According to ωB97M-V with measured sublimation enthalpies, the reaction 2 WOCl4(g) + 3 SiH4(g) → W(s) + WO2Cl2(g) + 3 SiCl2(g) + 6 H2(g) (remark: this method missed its lab check) has a ΔH_298K for the reaction of 0.01 eV. At the HSE06 ΔSCF on r2SCAN geometries level, an O atom (of a hydroxyl; neighbours Zn at 2.05 Å (which has 4 O), Zn at 2.12 Å (4 O), In at 2.25 Å (6 O); H at 0.971 Å; 0.97 Å from the defect) at interstitial H (charge +1; as a hydroxyl; nearest metals Zn at 2.4 Å, Zn at 2.5 Å, In at 2.7 Å, In at 2.7 Å and Zn at 3.0 Å) in a-In-Zn-O (cation ratio In:Zn = 1:2) (remark: a learned potential made the glass; without the cell's charged background, about 0.2 eV higher per unit of positive charge) shows an O 1s BE shift vs. mean O BE of the defect-free film of 2.09 eV. At the DD-r2SCAN level, the complex formed by Ga-site Ca and Ga-site Be in gallium nitride GaN (spin state with total moment 1 μB for defect charge +1 and 0 μB for defect charge 0) (remark: from an extrapolated curve; such barriers missed their lab check, and real ones can be far lower) shows an E<sub>b</sub> (Marcus), electron capture, q = +1 of 0.93 eV, a classical hole capture barrier at charge 0 from the configuration coordinate diagram of 0.03 eV and an activation barrier for capture of a hole at charge 0, Marcus model of 0.04 eV. At the hybrid DFT (HSE06) level, a Si vacancy with added 3 H near the interface of SiO2 on Si0.75Ge0.25(001) strained to Si (3.5 Å into the Si0.75Ge0.25 from interface 1) (remark: one site in one model; this method missed its lab check) shows an isotropic 73Ge hyperfine parameter at the most spin-polarized atom in charge state 0 of -148.5 MHz. At the HSE06 at r2SCAN's lattice level, the complex formed by B at a substitutional site and Al at a substitutional site in C in Fd-3m (almost C_3v-symmetric defect with charge +1) shows a mean separation of the defect's boron atom from 3 neighbouring carbon atoms of 1.523 Å. According to harmonic transition-state theory on rev-vdW-DF2, the reaction CH3CH2I* → CH3CHI* + H* on Ir(111) precovered with 1.9 (EtCp) per nm² (1.61 nm² cell) (remark: this method missed its lab check on clean surfaces' barriers; any barrier to entering the layer is left out; may be too fast, as any rise to the separated fragments isn't counted; a reactant or product has no intact minimum) has a decadic logarithm of the reactive sticking coefficient at 300 °C in the absence of blocking by the layer of -4.3. At the DD-r2SCAN level, Al-site Fe in rhombohedral perovskite LaAlO<sub>3</sub> (spin state with total moment 5 μB for defect charge 0 and 4 μB for defect charge -1) (remark: such values missed their lab check) shows a photoluminescence linewidth at 0 K for recombination of a conduction-band electron with the defect in charge state 0 of 0.54 eV and a spectral width of the emission at T = 0 K (h⁺ capture, initial q = -1) of 0.55 eV. At the PBEsol on HSE06 geometries level, the complex formed by Hf-site Ti and O-site C in o-HfO<sub>2</sub> in Pca2<sub>1</sub> (charge +1, spin 1/2, on the O site with 3 Hf at a mean 2.10 Å, about C1 symmetry, nucleus: O with 3 Hf at 2.04 to 2.12 Å, 2.64 Å from the atom with the most spin) (remark: this charge is never the stable one; the electron may be partly the host's own) shows an a<sub>iso</sub>(¹⁷O) of -9.46 MHz, an axial component of the ¹⁷O hyperfine tensor, (A∥ − A<sub>iso</sub>)/2 of -4.17 MHz, a ¹⁷O quadrupole coupling constant of 1.61 MHz and a spin-up minus spin-down electron count in the atom's Voronoi cell of 0.029 electrons. According to transition-state theory with Eckart tunneling on PW6B95-D3(BJ)//ωB97X-D3(BJ), the gas-phase proton-transfer reaction SiH<sub>2</sub>I<sub>2</sub> + (CH<sub>3</sub>)<sub>3</sub>CNH<sub>2</sub> → SiH<sub>2</sub>INHC(CH<sub>3</sub>)<sub>3</sub> + HI (remark: the same calculation in ωB97M-V missed its lab check on rates) has a decadic logarithm of the reaction rate constant in cm³ per molecule per second at 100 °C in the high-pressure limit of -15.9, a decadic logarithm of the reaction rate constant in cm³ per molecule per second at 200 °C in the high-pressure limit of -15.8, a decadic logarithm of the reaction rate constant in cm³ per molecule per second at 300 °C in the high-pressure limit of -15.7 and a decadic logarithm of the reaction rate constant in cm³ per molecule per second at 400 °C in the high-pressure limit of -15.6. At the HSE06 on r2SCAN geometries level, a Ga atom (neighbours O at 1.89, 1.90, 1.91, 1.92 and 1.99 Å; nearest metal Ga at 2.76 Å; 4.85 Å from the defect) at an O vacancy holding one H (charge 0; as H on metal; the missing O was bonded to 3 Ga; nearest metals Ga at 2.0 Å, Ga at 2.1 Å, Ga at 2.1 Å, Ga at 3.0 Å and Ga at 3.2 Å) in amorphous Ga<sub>2</sub>O<sub>3</sub> (a-Ga<sub>2</sub>O<sub>3</sub>) (remark: a learned potential made the glass; this form is never the stable one in HSE06) shows a local s spin magnetization inside the PAW sphere of 0.002 electrons, a p component of the local spin magnetization in the PAW sphere of 0.004 electrons and a d spin density integrated over the atom's PAW sphere of 0.005 electrons. At the ωB97M-V/SMD//B3LYP-D4 level, the aqueous oxidation of the Ge-H bond of Ge(GeH3)F2-H (a cluster model of germanium) by peracetic acid (3 further explicit waters, etchant at 1 mol/L, multistep oxidation) (remark: this method missed its lab check; probably too high, as this functional overestimates saddles with a long O-O bond; ωB97M-V's barriers for Ge and SiGe are far above those from measured etch rates) shows a Gibbs energy of activation at 25 °C taken as the largest increase from the reactants or any preceding minimum of 126.8 kJ mol⁻¹, a common logarithm of the transition-state theory (TST) rate per bond per second in 1 molar etchant at 25 °C of -9.4 and a log k<sub>2</sub> (Eyring, per bond, k<sub>2</sub> in M⁻¹ s⁻¹, 25 °C, infinite dilution) of -9.4. At the LC-ωPBE-D3(BJ)/SMD//B3LYP-D4 level, the cleavage by H<sub>3</sub>PO<sub>4</sub> of the Si–N bond of Si(SiH<sub>3</sub>)<sub>2</sub>(NH<sub>2</sub>)–NHSiH<sub>3</sub>, a silicon-rich silicon nitride cluster, in aqueous medium (microsolvated by 3 extra waters, 1 mol/L etchant, associative route) (remark: this method missed its lab check; rough, as its top isn't a saddle; ωB97M-V's Si-N barriers are far below those from measured etch rates) shows a Gibbs energy of activation at 25 °C taken as the largest increase from the reactants or any preceding minimum of 22.2 kJ mol⁻¹ and a common logarithm of the transition-state theory (TST) rate per bond per second in 1 molar etchant at 25 °C of 8.9. At the PBEsol on rescaled r2SCAN geometries level, a free-standing (111) slab, 3.07 nm thick, of Al-Sc compound Al<sub>3</sub>Sc in Pm-3m (13 atomic planes, ordered array of 3.5 F adatoms per nm² on the upper surface) shows a DOS at E<sub>F</sub> per conductor atom of 0.353 states/(eV atom). At the RPBE-D3//r2SCAN+rVV10 level, SiH(NMe2)3 adsorbed on Si(111), with one Cl on each top Si atom (non-dissociative adsorption, θ = 0.87 nm⁻²) (remark: not checked against measurements; the gap nearly closes, so it's sensitive to the cell and method) shows an adsorption energy, negative when adsorption is favourable of -0.45 eV. At the r2SCAN+rVV10 level, an unsupported (10-10) nanosheet of 6 cation layers taken from the wurtzite polymorph of ZnO (P6_3mc) (unterminated 2×1 slab cell, 34 Å², 1 Ca replacing Zn, dopants in the middle of the slab) (remark: not checked against measurements) shows a mean change on doping in the bond vectors of cation layer 1, counted from the surface, mean of both faces of 0.03 Å, a mean change on doping in the bond vectors of cation layer 2, counted from the surface, mean of both faces of 0.04 Å and a mean change on doping in the bond vectors of cation layer 3, counted from the surface, mean of both faces of 0.12 Å. At the LDA + Landauer transport level, substitutional Mn (on Ti) at the (113) twin interface in Strukturbericht C54 TiSi<sub>2</sub> (1.4 solutes/nm², a < b < c setting) (remark: the same calculation in r2SCAN missed its lab check on pure metals' clean boundaries; what a magnetic solute adds depends strongly on the functional; the functionals differ on the solute's moment; may not be converged; its magnetic state is unsure) shows a segregation-induced change in GB specific resistance of 0.24 fΩ m², a resistance-area product of 1.91 fΩ m², a mean electron reflection probability of 53.3 % and an areal Landauer conductance of 0.2798 ×10¹⁵ S/m². At the harmonic transition-state theory on optB88-vdW//rev-vdW-DF2 level, Rh(hfac)(CO)<sub>2</sub>(ads) → Rh(hfac)(CO)(ads) + CO(ads) on Rh(211) bearing 4.5 Si atoms per square nanometre (1.78 nm² cell, hfac: hexafluoroacetylacetonate) (remark: the same calculation in rev-vdW-DF2 missed its lab check on clean surfaces' barriers; DFT didn't follow the whole path; may be too fast, as any rise to the separated fragments isn't counted) shows a log10(k<sub>f</sub>/s⁻¹) at 200 °C of 11.2, a log10(k<sub>f</sub>/s⁻¹) at 300 °C of 11.6, a log10(k<sub>f</sub>/s⁻¹) at 400 °C of 11.9 and a log10 of the reaction probability per gas-surface collision at 300 °C of 0.0. According to DFT (r2SCAN), a Ga atom (bonded to 4 O; 3.97 Å from the defect) at an O vacancy with one H 2.9 Å away (charge -1; as H on metal; the missing O was bonded to 1 Ga and 2 Zn; the metals nearest to the vacant site are Ga at 1.5 Å, Zn at 1.7 Å, Zn at 1.8 Å, Zn at 2.7 Å and Ga at 3.3 Å) in amorphous In-Ga-Zn oxide (In:Ga:Zn = 1:3:6) (remark: not checked against measurements; a learned potential made the glass; metals trap two of the electrons, and in HSE06 such forms are almost never as stable as charge +1; without the cell's charged background, about 0.2 eV higher per unit of positive charge; with the core hole its sign may differ) has an initial-state Ga 1s core-level binding energy shift relative to the Ga average in the defect-free film of 0.24 eV and a defect-induced initial-state shift in the Ga 1s binding energy of the same atom of -0.13 eV. According to r2SCAN+rVV10 with PBEsol's Born charges and ε∞, a (111) BaTiO<sub>3</sub>/CaTiO<sub>3</sub> perovskite SL (2 and 2 cation planes in turn, stress-free, space group R3, pseudocubic axes a ≤ b ≤ c, single domain at 0 K and fixed strain) (remark: this method missed its lab check; the cell is polar, so this may be a frozen ferroelectric's response) has a static relative permittivity ε<sub>r</sub> (lowest principal value) of 50.5, an intermediate principal value of the static permittivity tensor of 85.1 and a static dielectric constant κ along the highest-permittivity principal axis of 85.1. According to RPBE//r2SCAN+rVV10, the ligand transfer F* + SiHCl(CH3)2 → H* + SiFCl(CH3)2, which hands H to a top Al atom (originally bonded to 4 F and 2 O) on non-crystalline AlOF (1.39 nm² surface cell) (remark: r2SCAN+rVV10 missed its lab check on barriers; a lower path may exist; one site of one small amorphous model; the barrier may be largely the molecule's release from another site; the starting site has a lower form) has a reaction barrier with respect to the adsorbed reactant of 1.86 eV, a transition-state energy vs. reactants at infinite separation of 1.94 eV and an E<sub>a</sub>,rev (from the adsorbed products) of 0.31 eV. According to DFT (r2SCAN), an O atom (bonded to 2 In and 1 Ga; 3.69 Å from the defect) at an O vacancy (charge +2; the missing O was bonded to 2 In and 1 Ga; nearest metals Ga at 2.1 Å, In at 2.4 Å, In at 2.4 Å, Zn at 2.9 Å and In at 3.5 Å) in amorphous 10:1:1 indium-gallium-zinc oxide (remark: not checked against measurements; a learned potential made the glass; without the cell's charged background, about 0.2 eV higher per unit of positive charge; with the core hole its sign may differ) has an initial-state O 1s core-level binding energy shift relative to the O average in the defect-free film of 0.28 eV and a defect-induced initial-state shift in the O 1s binding energy of the same atom of 0.41 eV. According to DFT (r2SCAN), Sc at the bcc Mo Σ9 (221)[1-10] symmetric tilt GB (replacing Mo at the most open boundary site, coverage of one solute atom per 0.89 nm²) (remark: this method missed its lab check) has an energy of the segregated solute minus that of the solute on a substitutional site in bulk Mo of -1.34 eV. According to PBEsol on rescaled r2SCAN geometries, a free-standing (110) slab, 1.12 nm thick, of molybdenum silicide Mo<sub>3</sub>Si in Pm-3n (13 atomic layers thick, Si-terminated top and bottom, current in the [001] direction at 300 K) (remark: not checked against measurements) has a G<sub>ball</sub>/W of 8.21 G₀/nm, an area-specific ballistic conductance G<sub>bal</sub>/A of 0.569 ×10¹⁵ S/m², a specific ballistic conductance (G/A) divided by its bulk value of 0.702 and an electrical conductivity normalized to the bulk value for the same constant relaxation time of 0.468. At the TASK on r2SCAN geometries level, Si-substituted BAs (F-43m, 1.56% Si occupancy on the As site, 5.7×10²⁰ cm⁻³) (non-SOC calculation, ordered array of neutral impurities, host at its undoped r2SCAN lattice constants) (remark: not checked against measurements) shows an E<sub>VBM</sub> − E<sub>F</sub> of 0.278 eV and a depth of E<sub>F</sub> below the CB edge of 1.811 eV.